Calculated properties

DFT (PBE) predicts that Zn5S2Se2Te [R3m] has a cell volume per atom of 23.3 A^3/atom. rigid-ion Morse (force field) gives Sn3GeO8 [#121] (+2.4% (001) biaxial strain) a cell volume per atom of 11.6 A^3/atom.